Task: estimate the r²SCAN on r²SCAN+rVV10 geometries result for intact adsorbed SiH3(NiPr2) on adsorbate-free Ru (0001) facet (coverage 0.99 per nm²) (remark: at best metastable, as a reacted form is lower).
Answer: adsorbate-modified work function 4.21 eV

Q: What does r²SCAN on r²SCAN+rVV10 geometries give for the adsorbed product of the step N-H* + TiCl4 → N-TiCl3* + HCl on TiN(111) with a complete NH monolayer at the would-be N positions (coverage 1.08 per nm²) (remark: an idealized termination; the product may have lower forms)?
A: The adsorbate-modified work function is 5.38 eV.

Task: estimate the r²SCAN on r²SCAN+rVV10 geometries result for intact adsorbed MeSH on pristine C54 TiSi₂(001) (coverage 0.64 per nm²) (remark: the thin slab distorts; the surface is metastable, as it has a lower form).
Answer: adsorbate-modified work function 3.38 eV

Q: What does r²SCAN on r²SCAN+rVV10 geometries give for reacted SiH3 (split into SiH (on Ir) and 2 × H (on Ir)) on bare Ir(111) (coverage 0.98 per nm²) (remark: other products may be lower)?
A: The adsorbate-modified work function is 5.06 eV.

Q: What does r²SCAN on r²SCAN+rVV10 geometries give for reacted SiMe3Cl (split into C3H9Si (on Pt) and Cl (on Pt)) on adsorbate-free Pt (111) facet (coverage 0.94 per nm²) (remark: other products may be lower)?
A: The adsorbate-modified work function is 5.13 eV.

Task: estimate the r²SCAN on r²SCAN+rVV10 geometries result for reacted EtSH (split into C2H5S (on Mo) and H (on Mo)) on p(2×1)-O/Mo(110) (0.5 ML, threefold hollow) (coverage 0.89 per nm²) (remark: other products may be lower).
Answer: adsorbate-modified work function 4.40 eV

Task: estimate the r²SCAN on r²SCAN+rVV10 geometries result for adsorbed atomic H on clean Si-Co-Si trilayer-terminated CoSi₂(111) (coverage 0.91 per nm²).
Answer: adsorbate-modified work function 5.23 eV

Q: What does r²SCAN on r²SCAN+rVV10 geometries give for intact adsorbed Co(CO)3(NO) on clean RuAl(110) surface (coverage 1.00 per nm²) (remark: at best metastable, as a reacted form is lower)?
A: The adsorbate-modified work function is 5.52 eV.

Q: What does r²SCAN on r²SCAN+rVV10 geometries give for reacted H2S (split into S (on W) and 2 × H (on W)) on adsorbate-free W (110) facet (coverage 0.88 per nm²) (remark: other products may be lower)?
A: The adsorbate-modified work function is 4.87 eV.

Task: estimate the r²SCAN on r²SCAN+rVV10 geometries result for intact adsorbed EtSH on adsorbate-free Cu (111) facet (coverage 1.14 per nm²).
Answer: adsorbate-modified work function 3.80 eV

Q: What does r²SCAN on r²SCAN+rVV10 geometries give for intact adsorbed H2S on bare NiAl(110) (coverage 1.08 per nm²)?
A: The adsorbate-modified work function is 4.15 eV.

Task: estimate the r²SCAN on r²SCAN+rVV10 geometries result for intact adsorbed pyrrole on adsorbate-free Rh (111) facet (coverage 1.01 per nm²).
Answer: adsorbate-modified work function 3.82 eV